Calculated properties

crystal; case; method; remark; result
reduced-density amorphous InGaZnO₄ (ρ = 5.53 g cm⁻³); "O atom (neighbours Ga at 1.82 Å (which has 4 O), In at 2.07 Å (4 O), In at 2.20 Å (5 O); 2.48 Å from the defect) at interstitial H (charge -1; as H on metal; nearest metals In at 2.0 Å, In at 2.0 Å, Zn at 2.4 Å, Zn at 2.9 Å and In at 3.1 Å)"; r²SCAN; "such values missed their lab check; a learned potential made the glass; usually not the lowest form at this charge"; "quadrupole coupling C_Q of ¹⁷O 5.94 MHz; field-gradient asymmetry η 0.14"
α-cristobalite SiO2(101) with 4.9 Si-H per nm²; etch step (*O)3SiH + HF(g) + NH3(g) → (*O)2SiHF + *OH + NH3(g) (HF breaking the Si-O back bond, with NH3 as the proton's relay), supercell cross-section 1.63 nm²; RPBE//r2SCAN+rVV10; not checked against measurements; "co-adsorption energy of both molecules before reaction (negative if bound) -0.35 eV; reaction energy (from the separated reactants to the separated products) 0.52 eV; reaction energy (from the separated reactants to the separated products, at the best site found) -0.06 eV; reaction energy (from the separated reactants to the adsorbed products, before desorption) 0.28 eV"
monoclinic HfO₂; H-Si pair (Hᵢ–Si_{Hf}), charge 0, spin 1/2, about C1 symmetry, nucleus: Si with 3 O at 1.64 to 1.67 Å, part of the defect and with the most spin; r2SCAN on HSE06 geometries; this charge is never the stable one; net spin on the atom (in its Voronoi cell) 0.379 electrons
pristine ruthenium (0001) substrate; "Cl atom (in ClTi; bonded to Ti) of the adsorbed product of the step TiCl2* → TiCl* + Cl* (earlier: TiCl4 dissociates at its bond to Cl, then the fragment gives Cl to the face), adsorption density 0.99 nm⁻²"; PBEsol ΔSCF on r2SCAN+rVV10 geometries; "its lab check passed, but had no case like this; the product may have lower forms; a charge-transfer final state, so the main line may lie higher"; core-level Cl 2p3/2 binding energy (from the Fermi level, calibrated to one measured line) 197.96 eV